At the DFT-PBE level, SnGeSi2O8 in C2, monoclinic (-1% strain applied along the [100] axis) shows a maximum first-shell bond length around oxygen of 1.771 Å and an average strain perpendicular to the loading direction of 0.193 %.